Simulation summary

HfSiO4 (I41/amd), B on Si's site next to a vacancy of O, charge 0, spin 1/2, about Cs symmetry, nucleus: Si with 4 O at 1.62 to 1.63 Å, 3.6 Å from the atom with the most spin; DD-PBE0 on HSE06 geometries (remark: the isotropic part lacks core polarization); isotropic ²⁹Si hyperfine coupling a: -11.9 MHz; axial ²⁹Si hyperfine coupling b (A∥ = a + 2b): -0.69 MHz
4H-SiC, Au at the Si position, 4H polytype, charge 0, spin 3/2, on the hexagonal site of Si, about C3v symmetry, nucleus: Si with 4 C at 1.85 to 1.89 Å, 3.11 Å from the atom with the most spin, mean of 6 alike; HSE (remark: the isotropic part lacks core polarization); isotropic ²⁹Si hyperfine coupling a: 3.93 MHz; axial ²⁹Si hyperfine coupling b (A∥ = a + 2b): -0.30 MHz
β-Si₃N₄, C at the N position adjacent to a Si antisite on the N site, charge +1, spin 1/2, on the N site with 3 Si at a mean 1.73 Å and the N site with 3 Si at a mean 1.73 Å, about C1 symmetry, nucleus: Si with 3 N at 1.69 to 1.70 Å and 1 Si at 2.32 Å, 2.32 Å from the atom with the most spin; PBEsol on HSE06 geometries (remark: this charge is never the stable one; the isotropic part lacks core polarization); isotropic ²⁹Si hyperfine coupling a: -96.9 MHz; axial ²⁹Si hyperfine coupling b (A∥ = a + 2b): -18.6 MHz
Si, substitutional Au adjacent to substitutional Te, charge +1, spin 1, about C3v symmetry, nucleus: Si with 3 Si at 2.32 to 2.34 Å and 1 Au at 2.40 Å, 2.4 Å from the atom with the most spin, mean of 3 alike; DD-PBE0 on HSE06 geometries (remark: the ground state is unsure; the isotropic part lacks core polarization); isotropic ²⁹Si hyperfine coupling a: -33.7 MHz; axial ²⁹Si hyperfine coupling b (A∥ = a + 2b): -13.9 MHz
zircon-type ZrSiO₄, H in an interstitial position, charge 0, spin 1/2, about C1 symmetry, nucleus: Si with 4 O at 1.60 to 1.69 Å, 3.87 Å from the atom with the most spin; HSE (remark: this charge is never the stable one; the isotropic part lacks core polarization); isotropic ²⁹Si hyperfine coupling a: -6.74 MHz; axial ²⁹Si hyperfine coupling b (A∥ = a + 2b): -0.51 MHz
zinc-blende SiGe, Co in an interstitial position, an ordered alloy, charge 0, spin 3/2, about Td symmetry, nucleus: Si with 4 Ge at 2.40 Å, 4.61 Å from the atom with the most spin, mean of 12 alike; PBEsol on HSE06 geometries (remark: not a gapped ground state in this method; the isotropic part lacks core polarization); isotropic ²⁹Si hyperfine coupling a: -2.72 MHz; axial ²⁹Si hyperfine coupling b (A∥ = a + 2b): -0.65 MHz
low quartz (SiO₂), Hf at the Si position adjacent to Hf at the Si position, charge +1, spin 1/2, about C1 symmetry, nucleus: Si with 4 O at 1.61 Å, 4.22 Å from the atom with the most spin; r²SCAN on HSE06 geometries (remark: the isotropic part lacks core polarization); isotropic ²⁹Si hyperfine coupling a: -0.52 MHz; axial ²⁹Si hyperfine coupling b (A∥ = a + 2b): -0.26 MHz